ωB97X-D3(BJ) gives the gas-phase reaction Pt(CH3)2(cod) + SiH2Cl2 → Pt(SiHCl2)(CH3)(cod) + CH4 (cod: 1,5-cyclooctadiene) a length of the new platinum–silicon bond in the first reaction product of 2.28 angstrom, a Mayer bond index for the Pt-Si bond formed in the first product of 0.92, a partial atomic charge (Hirshfeld) on Pt in product 1 of 0.25 e, a H-C bond length in the second product (bond formed by the reaction) of 1.10 angstrom and a second-product Mayer bond order for the newly created H–C bond of 1.00.